Computed values

* BeWO4 (space group I41/a): r2SCAN+U calculated density 8.42 g/cc, signed distance to the hull of all other phases (positive above) 159 meV per atom
* AlNaTe<sub>3</sub> (space group Pnma), temperature: 600, bands: hse06, carriers: electrons, doping: 19: AMSET without the carriers' screening of phonons (r2SCAN's bands fitted to HSE06's, with spin-orbit coupling) μ<sub>e</sub> (AMSET, 600 K) 15 cm²/(V s), AMSET-calculated n-type mobility at 600 K along the axis with the second-highest mobility 7 cm²/(V s), fraction of electron scattering due to polar phonons in the pure crystal at 600 K 93 %, polar optical phonon scattering rate of electrons in the pure crystal at 600 K 165.1 per ps, AMSET-calculated mobility at 600 K for an electron concentration of 10¹⁹ cm⁻³ 12 cm²/(V s), AMSET n-type conductivity at 600 K for n = 10¹⁹ cm⁻³ 19 S/cm
* As<sub>2</sub>BaBe<sub>2</sub> (space group I4/mmm), temperature: 300: Boltzmann equation in r2SCAN+rVV10 κ<sub>l</sub>,avg (300 K, phonon BTE, r2SCAN) 5.94 W m⁻¹ K⁻¹, smallest principal value of the lattice thermal conductivity tensor at 300 K from r²SCAN with van der Waals interactions 3.94 W m⁻¹ K⁻¹, lattice thermal conductivity anisotropy κ<sub>max</sub>/κ<sub>min</sub> at 300 K (dispersion-corrected r2SCAN) 1.8, r2SCAN+vdW average phonon linewidth-to-frequency ratio at 300 K 1.6 %, off-diagonal fraction κ<sub>OD</sub>/κ<sub>L</sub> at 300 K (BTE, r2SCAN) 2.21 %
* NiCu5Be7 (space group R3m): r²SCAN G-modulus 92 GPa, Young's modulus (Y) 231 GPa
* B<sub>3</sub>FN<sub>2</sub>O (space group Pnma): r2SCAN+rVV10 G-modulus 34 GPa, Young's modulus (Y) 84 GPa
* CoMn<sub>9</sub>N<sub>12</sub>Zn<sub>2</sub> (space group Fmmm): a learned potential, Reuss's bound at 300 K, on a structure that the potential relaxed and DFT didn't Reuss bulk modulus at 300 K from a machine-learning interatomic potential 191.1 GPa
* (100) Hf<sub>2</sub>N<sub>4</sub>Zr surface (space group Fd-3m): r²SCAN E<sub>vac</sub> − E<sub>VBM</sub> 4.67 eV
* CdCs<sub>2</sub>GaRbTe<sub>4</sub> (space group P2<sub>1</sub>2<sub>1</sub>2<sub>1</sub>): HSE net magnetic moment μ 0.00 μ_B/atom
* platinum ditelluride (space group R-3m), spin-orbit: if heavy: the Boltzmann equation for a metal (r2SCAN, scaled by Ziman's formula, with PBEsol's spin-orbit correction) phonon contribution to the resistivity at 77 K from Ziman's formula with the r2SCAN functional and any spin-orbit coupling (SOC) correction 20.56 μΩ·cm
* Cd<sub>2</sub>CuS<sub>2</sub>Sb<sub>2</sub>Se<sub>4</sub>Tl (space group I-4): r²SCAN G-modulus 13 GPa, Young's modulus (Y) 33 GPa
* SSiY (space group P4/nmm): r2SCAN, from the optical spectrum Drude plasma frequency 5.21 eV
* Ca<sub>8</sub>Pd (space group Fm-3m): r²SCAN net magnetic moment μ 0.00 μ_B/atom